Task: estimate the rev-vdW-DF2 result for the band of the symmetric Ga-C stretch of CH3 bonded to Ga (mixed with the Ga-O stretch of O bonded to Ga and Si; motion of the slab's own bonds; 2 modes per cell) at the reacting site after the step O-SiMe3* + GaMe3 → O-GaMe2* + SiMe4 (earlier: SiMe3(NMe2) binds at O-H and loses NMe2 as HNMe2) on (101) surface of α-cristobalite SiO$_{2}$ with 4.9 Q³ silanols/nm² (1.6 nm² cell) (remark: such values missed their lab check in r2SCAN+rVV10; the product may have lower forms; less sure, as it couples to atoms that were held).
Answer: harmonic wavenumber (intensity-weighted mean) 545 cm-1